Ti7Ta2Sn2C6As2 (P2/m) by PBEsol → calculated density 7.56 g/cm3, E_hull (compound itself excluded from the hull) 32 meV/atom, density of states at the Fermi level 0.42 per eV per atom
BeLa2O2Si (P63/mmc) by r2SCAN → calculated density 5.25 g/cm3, E_hull (compound itself excluded from the hull) 69 meV/atom, cohesive energy (E_coh) 5.92 eV per atom
AlGa2InO6 (C2/m) by r2SCAN → calculated density 5.68 g/cm3, cohesive energy (E_coh) 5.16 eV per atom
Na3LiO2 (P-1) by r2SCAN → calculated density 2.26 g/cm3, cohesive energy (E_coh) 3.22 eV per atom
NaO3W (Im-3) by r2SCAN → calculated density 7.37 g/cm3, E_hull (compound itself excluded from the hull) -2 meV/atom, cohesive energy (E_coh) 5.81 eV per atom, density of states at the Fermi level 0.21 per eV per atom
dinickel nitride (P4/mmm) by r2SCAN → calculated density 7.77 g/cm3, E_hull (compound itself excluded from the hull) 102 meV/atom, density of states at the Fermi level 0.67 per eV per atom
As3RbSc4Te2 (R-3m) by r2SCAN → calculated density 4.91 g/cm3, E_hull (compound itself excluded from the hull) 50 meV/atom, cohesive energy (E_coh) 4.50 eV per atom, density of states at the Fermi level 0.13 per eV per atom
yttrium oxyorthogermanate (C2/c) by r2SCAN → calculated density 4.84 g/cm3, E_hull (compound itself excluded from the hull) 2 meV/atom, cohesive energy (E_coh) 6.44 eV per atom; vs experiment: Y2GeO5 (phase not stated): density 4.83 g/cm³